Simulation summary

ScAu2Zn (space group Fm-3m); DFT-PBEsol; formation energy per atom: -0.63 eV per atom
tetragonal AgCo2GaTe4 (space group I-42m, no. 121); N12 (remark: not the ground state; doubtful); formation energy per atom: 0.00 eV per atom
orthorhombic Co2IrPtSi4 (space group Pmmm, no. 47); revTPSS (remark: doubtful: it includes the strain energy of another functional's geometry); formation energy per atom: -0.40 eV per atom
tetragonal GeMgMn (space group I4mm, no. 107); DFT-PBEsol; formation energy per atom: 0.02 eV per atom